{"formula": "vapor-phase ligand metathesis of BHCl2 with AlH3 giving BH2Cl and AlH2Cl", "xc": "ωB97X-D3(BJ)", "length of the reacting B–Cl bond in the first reactant [Å]": 1.74, "Mayer bond order (MBO) of the reactive B–Cl bond in the first reactant": 1.32, "q(B) (Hirshfeld, reactant 1) [e]": 0.16, "reacting Al-H bond distance in reactant 2 [Å]": 1.59, "Al–H Mayer bond order in the second reactant (reacting bond)": 0.95, "Hirshfeld charge on Al in the second reactant [e]": 0.49}
{"formula": "intermediate species in the vapor-phase ligand exchange of ZrHCl3 with BH3 producing ZrH2Cl2 and BH2Cl", "case": "spin multiplicity 1, containing both the breaking and the forming bonds", "xc": "ωB97X-D3(BJ)", "r(B–Cl) for the bond made in the reaction [Å]": 1.95, "Mayer bond order (MBO) of the B–Cl bond created during the reaction": 0.76}
{"formula": "first-order saddle point on the gas-phase ligand-exchange pathway from RhCl3 + BBr3 to RhBrCl2 + BBr2Cl", "case": "singlet pathway, elementary step 2 of 2", "xc": "ωB97X-D3(BJ)", "r(B–Cl) for the bond made in the reaction [Å]": 1.78, "Mayer bond order (MBO) of the B–Cl bond created during the reaction": 1.28}